First-principles data

According to r²SCAN+rVV10, the reaction O-GaEt2* + H2O → O-GaEt(OH)* + C2H6 (co-reactant's ligand exchange; following O-H* + GaEt3 → O-GaEt2* + C2H6; the grafted Ga is bonded to one O and one OH of the surface) on hydroxylated β-Ga2O3 substrate, (010) face, OH site density 5.8 nm^-2 (terminal) and 5.8 nm^-2 (bridging) (cell cross-section 1.37 nm² parallel to the surface) has a Ga-O internuclear distance across the new bond in the optimized product structure of 2.23 angstrom.

At the r²SCAN+rVV10 level, the reaction O-GaEt2* + H2O → O-GaEt(OH)* + C2H6 (co-reactant's ligand exchange; following O-H* + GaEt3 → O-GaEt2* + C2H6; the grafted Ga is bonded to one O and one OH of the surface) on hydroxylated α-cristobalite SiO2(101) with 4.9 single silanols per nm² (cell cross-section 1.63 nm² parallel to the surface) shows a Ga-O internuclear distance across the new bond in the optimized product structure of 1.79 angstrom and a H-O internuclear distance across the new bond in the optimized product structure of 0.99 angstrom.